DFT results

HSE06 gives CsCdP in P6₃/mmc, #194 a calculated minimum direct energy gap of 0.97 eV, a calculated SOC-corrected band gap of 0.94 eV, a ρ of 4.65 g cm⁻³ and an E_compound − E_competing phases of 13 meV atom⁻¹.

r2SCAN, with HSE06's ε∞ gives NiGeO₃ in R-3, #148 a highest zone-centre phonon wavenumber with the longitudinal-optical (LO) correction of 729 cm⁻¹ and a zero-frequency birefringence of 0.36.

r2SCAN gives a (103)-oriented surface of Li₃Sr₃Ni₄N₄ in Immm, #71 an E_surf of 0.83 J m⁻².

r2SCAN predicts that HfNbB2 in Amm2 has a modulus of rigidity of 187 GPa and a modulus of elasticity of 442 GPa.

r2SCAN+rVV10 predicts that HfZrC2 in P4/mmm has a mean atomic volume of 12.7 Å3/atom.

G₀W₀@r2SCAN gives In₃Sn in C2/m, #12 a hot-electron lifetime at 2 eV (G0W0) of 12.1 fs, a mean free path for inelastic scattering of 2 eV electrons at the G0W0 level of 15.7 nm, a mean free path for inelastic scattering of 5 eV electrons at the G0W0 level of 3.15 nm, a τ_h at 2 eV (G₀W₀) of 10.5 fs and an inelastic scattering length of holes at 2 eV in the G0W0 approximation of 12.3 nm.

r2SCAN's bands fitted to HSE06's (with spin-orbit coupling) predicts that ordered CdTe₀.₅Se₀.₅ in P-4m2, #115 (temperature: 300, bands: hse06, carriers: electrons, doping: 19) has an E_g used (HSE06+SOC) of 1.11 eV.

Boltzmann equation in the hybrid HSE06 gives ordered SrSe₀.₅S₀.₅ in R-3m, #166 (temperature: 300) a direction-averaged lattice thermal conductivity κ_lat at 300 K from the HSE06 phonon BTE of 6.27 W m-1 K-1, a lattice thermal conductivity along the least conductive direction at 300 K (BTE, HSE06) of 6.21 W m-1 K-1, a lattice thermal conductivity anisotropy ratio κ_max/κ_min at 300 K (BTE, HSE06) of 1.03, an average phonon linewidth-to-frequency ratio at 300 K from the Boltzmann transport equation with HSE06 of 1.20 % and a relative coherence contribution to the lattice thermal conductivity at 300 K (BTE, HSE06) of 1.30 %.